Simulation summary

MnIrPt6 (I4/mmm, No. 139), -1.2% biaxial strain parallel to (001) by r²SCAN+rVV10 => magnetic moment per atom 0.00 μB/atom
UAs (Fm-3m) by DFT-PBEsol => calculated band gap 0.00 eV; vs lab value: band gap = 0 eV (a metal, no gap)
Sc2Mn2Ga2C (C2/m), at 5 GPa by MACE-MPA-0 (machine-learned potential) => cell volume per atom 14.1 A^3/atom
CaGeF6 (P-31c, No. 163) by DFT-PBEsol => E_f -3.06 eV per atom
Al2SnTe (I-42d, No. 122), in the unit cell of Al2SnSe by DFT (r2SCAN) => direction-averaged hole mass m_h (harmonic mean) 0.316 m0, polycrystalline shear modulus in the Voigt-Reuss-Hill approximation 27.00 GPa, VRH Young's modulus 72.58 GPa, elastic stiffness constant C11 98.99 GPa, elastic stiffness constant C12 68.49 GPa
Ag2Cr2SnS6 (C2/c, No. 15) by DFT-PBEsol => E_f -0.45 eV per atom
CF5NS2 (P-1, No. 2), under 4.5 GPa by optPBE-vdW => calculated E_g (direct) 3.250 eV
C10H18Br2N4S2Sn (P-1), +1.2% uniaxial strain along [010] by rVV10 (remark: doubtful: the cells may differ in a second way, such as a distortion that only some of them made, so their differences needn't come from the stated change) => direction-averaged hole mass m_h (harmonic mean) 4.542 m0, strain energy E_s -0.366 meV per atom